Computed values

At the GGA-PBEsol level, the band of the wag of SiH2 bonded to Cl and Ge (one mode per cell) at the reacting site after the step SiH3Cl(g) → SiH2Cl* + H* (at the two atoms of one dimer (bare Si and bare Ge)) on clean Si(001)-2×1 (2.4 nm² cell) (remark: not checked against measurements; the product may have lower forms) shows an IR band intensity per simulation cell (electric field along the surface normal) of 52 km/mol.

At the r²SCAN+rVV10 level, the band of the Si-O stretch of O bonded to Hf and Si (mixed with the Hf-O stretch of O bonded to Hf and Si; one mode per cell) at the reacting site after the step O-Hf(OMe)3* + H2S → O-Hf(OMe)2(SH)* + MeOH (earlier: Hf(OMe)4 monomer binds at O-H and loses OMe as MeOH) on SiO₂(101) (α-cristobalite, 4.9 single silanols/nm²) (1.6 nm² cell) (remark: not checked against measurements; the product may have lower forms) shows an IR band intensity per simulation cell (electric field along the surface normal) of 280 km/mol.

According to GGA-PBEsol, the band of the antisymmetric N-H stretch of NH2 bonded to Si (one mode per cell) at the reacting site after the step Ru(chd)(CO)3 → Ru(chd)(CO)2* + CO (chd = 1,3-cyclohexadiene) on (0001) face of beta-Si₃N₄ carrying 6.0 NH₂ sites and 6.0 NH sites per nm² (1.5 nm² cell) (remark: not checked against measurements; the product may have lower forms) has an IR band intensity per simulation cell (electric field along the surface normal) of 0.7 km/mol.

At the GGA-PBEsol level, the band of the less bonded N-H stretch of hydrogen-bonded NH2 bonded to Al (one mode per cell) at the reacting site after the step N-H* + HfCl4 → N-HfCl3* + HCl on AlN(10-10), with one NH2 on each top Al and one H on each top N (0.9 nm² cell) (remark: not checked against measurements; the product may have lower forms) shows an IR band intensity per simulation cell (electric field along the surface normal) of 0.3 km/mol.